DFT results

With GGA-PBEsol, we obtain for tantalum tungsten nitride (TaWN2) [Cmc21] a bulk modulus B of 384 GPa.

Calculations on Sr2WCO6 [P-1] with HSE yield a bulk modulus B of 140 GPa.

With rVV10, we obtain for tungsten hafnium telluride (WHf3Te8) [P-6m2] a bulk modulus B of 35 GPa.

With GGA-PBEsol, we obtain for ordered K0.5Na0.5AgSe [P-3m1] a bulk modulus B of 34 GPa.